Task: estimate the RPBE result for a Rh dopant on an Al site (RhAl) in L12 Al3Sc (remark: not checked against measurements).
Answer: V_rel -2.9 Å³, min. slope of formation energy vs. (001) in-plane biaxial tensile strain across orientational variants of the defect 2 meV/%, (dE_f/dε_∥)_max over orientations, (001) biaxial strain, tension positive 35 meV/%, dE_f/dε for uniaxial stress ∥ [100] (ε > 0 in tension, min. over orientations) 1 meV/% and rate of change of the formation energy with uniaxial-stress tensile strain along [100], highest value over orientations 28 meV/%

Task: estimate the DFT-PBEsol result for an interstitial Si atom (Si_i) in hexagonal La2O3 (in the lowest form on its migration path) (remark: a rival form or path lies close; not checked against measurements).
Answer: defect relaxation volume for q = 0 28.6 Å³

Q: What does DFT-r2SCAN give for Ge on Si's site next to N on Si's site in diamond cubic Si (Fd-3m) (in its lowest form at each charge)?
A: The charge-state -1 relaxation volume, Fermi level pinned to the valence band edge is -19.7 Å³, the V_rel (q = -1, EF = CBM) is -16.9 Å³, the formation energy shift per percent of tensile biaxial (001) strain, q = -1, at EF = EV is 151 meV/%, the minimum ∂E_form/∂ε over orientations, uniaxial tension along [110] with lateral relaxation, charge state -1, Fermi level at Ev is -3 meV/% and the formation energy change per unit tensile strain under [110] uniaxial stress, highest value over orientations, q = -1, EF at the valence band maximum is 144 meV/%.

Q: What does DFT-HSE06 give for Au at a substitutional site (AuC) in cubic diamond (C) (in its lowest form at each charge) (remark: the spin is unsure)?
A: The charge-state -1 relaxation volume, Fermi level pinned to the valence band edge is 15.8 Å³, the V_rel (q = -1, EF = CBM) is 15.0 Å³, the formation energy shift per percent of tensile biaxial (001) strain, q = -1, at EF = EV is -818 meV/%, the minimum ∂E_form/∂ε over orientations, uniaxial tension along [110] with lateral relaxation, charge state -1, Fermi level at Ev is -454 meV/% and the formation energy change per unit tensile strain under [110] uniaxial stress, highest value over orientations, q = -1, EF at the valence band maximum is -356 meV/%.